Computed values

r²SCAN+rVV10 predicts that CuAl5Te8 [C2] (at 600 K) has an intragrain lattice thermal conductivity along a for a grain size of 100 nm of 1.7 W/(m K), a grain-interior phonon thermal conductivity parallel to b at 100 nm grain size of 1.7 W/(m K) and a lattice thermal conductivity κL of an individual 100 nm crystallite along the c axis of 1.7 W/(m K).